First-principles data

Formula & Case & Theory & Remark & Result \\
\hline
L12 Al3Sc Σ5 (210)[001] STGB containing Ni substituted for Sc & solute coverage 2.68 atoms/nm² & DFT (r2SCAN) & - & shortest Ni-Al distance 2.50 Å; shortest Ni-Sc distance 2.75 Å; expansion normal to the boundary, relative to the clean one -0.15 Å \\
Ni substituting for Ru at the Σ3 (112)[1-10] symmetric tilt grain boundary in CsCl-type RuAl & 2.29 solute atoms per nm² & DFT (r2SCAN) & the solute's site lies off the boundary plane & shortest Ni-Al distance 2.54 Å; shortest Ni-Ru distance 2.58 Å; Bader charge of the Ni solute -0.86 e; expansion normal to the boundary, relative to the clean one -0.04 Å \\